| Formula | Space group | System | Functional | Remark | E_vac − E_VBM [eV] | experiment |
|---|---|---|---|---|---|---|
| monoclinic HfO2 | P21/c | (010) surface, 5.2 Å film | HSE06@PBE | - | 5.1 | - |
| matlockite-type BaFI | P4/nmm | (100) surface, 4.6 Å film | DFT (PBEsol) | - | 6.4 | - |
| monoclinic scandium oxide | - | (100) facet, 17.2 Å film | DFT (PBEsol) | - | 6.0 | - |
| fluorite-type barium chloride | - | (111) facet, 4.3 Å film | DFT (PBE) | - | 7.0 | - |
| Al5GaP2As4 | Cm, #8 | (010) facet, 18.0 Å film | DFT (PBE) | - | 5.3 | - |
| Mo2WS3Se3 | Cm, #8 | two-dimensional structure, 2 layers | HSEsol | doubtful | 4.8 | - |
| Li2TaSbO6 | R-3 | (11-20) surface, 10.4 Å film | r2SCAN meta-GGA | - | 7.4 | - |
| ilmenite-type lithium tantalate | - | (0001) facet, 9.7 Å film | DFT (PBE) | - | 6.8 | - |
| 1T-PtSSe | - | two-dimensional structure, 3 layers | r2SCAN meta-GGA | doubtful | 5.8 | - |
| Bi2MnTe4 | - | germanium-for-manganese substitution (Ge(Mn)) in a sheet, 1 in 4 | DFT (PBE) | - | 4.8 | - |
| monoclinic zirconia | - | (010) facet, 10.4 Å film | HSE06@PBE | - | 4.8 | - |
| alpha-tungsten trioxide | P4/ncc, #130 | (100) facet, 10.5 Å film | r2SCAN+rVV10 | - | 9.0 | - |
| germanium telluride | - | (10-10) thin film, about 7 Å thick | DFT (PBE) | - | 4.4 | - |
| ZnMgSe2 | P3m1, #156 | (11-20) facet, 6.2 Å film | PBE+D3(BJ) | - | 6.0 | - |
| hexagonal diamond (carbon) | - | (10-10) facet, 8.7 Å film, hydrogen-capped | vdW-DF | - | 3.5 | - |
| BiSrO2Br | Cmcm, #63 | (100) facet, 5.9 Å film | HSE06 hybrid DFT | - | 7.1 | - |
| Pb5S4Se | R-3m, #166 | (11-20) facet, 8.6 Å film | DFT (PBE) | - | 4.7 | - |
| SnGe | P63mc | (10-10) surface, 7.5 Å film, hydrogen-capped | DFT-LDA | - | 4.6 | - |
| rutile magnesium fluoride | P42/mnm, #136 | (110) facet, 6.5 Å film | DFT (PBE) | - | 9.1 | - |
| HZO | I41/a, #88 | (110) facet, 5.4 Å film | DFT (PBEsol) | - | 5.3 | - |
| SnGeS2Se2 | - | two-dimensional structure | MS2 | doubtful | 6.4 | - |
| niobium pentoxide | Pmmn, #59 | (010) facet, 19.3 Å film | BLYP | - | 5.6 | Nb2O5 (phase not stated): ionisation energy 7.79 eV |
| Sn4Pb3GeSe8 | - | sheet | DFT (PBE) | doubtful | 4.2 | - |
| lithium metaborate | I-42d, #122 | (110) facet, 4.5 Å film | DFT (PBE) | - | 6.1 | - |
| Cd4SeTe3 | Cm, #8 | (010) facet, 4.6 Å film | r2SCAN+D3(BJ) | - | 5.9 | - |
| cubic silver oxide | - | (111) facet, 11.1 Å film | HSE06 hybrid DFT | - | 5.8 | - |
| Li2ClBr | P3m1, #156 | (11-20) facet, 12.0 Å film | DFT (PBEsol) | - | 7.2 | - |
| Ga4SeS3 | Cm | sheet, 2 layers | PBE+D3 | doubtful | 5.9 | - |
| 4H-tin disulfide | - | two-dimensional structure, 2 layers | PBEsol+D3(BJ) | - | 6.8 | SnS2 (P-3m1): ionisation energy 6.44 eV (single crystal, 300 K, slight surface contamination, possible band bending, XPS) |
| alpha-tin monoxide | P4/nmm, #129 | two-dimensional structure, 4 layers | PBE+D3(BJ) | - | 4.2 | SnO (P4/nmm): ionisation energy 4.65 eV (film, p-type, measured in air, photoelectron spectroscopy in air) |
| wurtzite zinc telluride | - | (11-20) facet, 8.7 Å film | DFT (PBEsol) | - | 5.4 | ZnTe (F-43m): ionisation energy 5.79 eV |
| SnSb2Te4 | R-3m, #166 | two-dimensional structure, 2 layers | vdW-DF2 | - | 4.9 | - |